Calculated properties

MgNiGe2O6 (C2/c, no. 15) | r²SCAN+U | elastic stiffness constant C46: 19.5 GPa
ScVFe (Imma, no. 74) | DFT-r2SCAN | elastic stiffness constant C11: 187 GPa | elastic stiffness constant C12: 43.2 GPa | elastic stiffness constant C13: 72.1 GPa | elastic stiffness constant C22: 220 GPa | elastic stiffness constant C23: 61.0 GPa | elastic stiffness constant C33: 143 GPa
Rh6PtSn (C2/m, no. 12) | DFT-r2SCAN | elastic stiffness constant C11: 388 GPa | elastic stiffness constant C12: 190 GPa | elastic stiffness constant C13: 159 GPa | elastic stiffness constant C22: 353 GPa | elastic stiffness constant C23: 179 GPa | elastic stiffness constant C33: 371 GPa
CaRuGe3 (P63/mmc, no. 194) | DFT-r2SCAN | elastic stiffness constant C11: 168 GPa | elastic stiffness constant C12: 117 GPa | elastic stiffness constant C13: 51.3 GPa | elastic stiffness constant C33: 186 GPa | elastic stiffness constant C44: 58.1 GPa